DFT results

| formula | symmetry | case | functional | remark | largest spin moment on one atom [μB] |
|---|---|---|---|---|---|
| BaNpO8P2 | C2/c | - | PBEsol | - | 2.640 |
| CeCsS2(11-20) slab | R-3m | 4.2 Å slab | PBEsol | - | 0.946 |
| Cd3GaInO6 | R3m | N replacing O (site 5 of 6), x_N = 16.7% | TPSS | doubtful: differences from other cells or methods may come from unequal k-meshes, smearings or other settings | 0.606 |
| NiO3Si | C2/c | - | r²SCAN | - | 1.718 |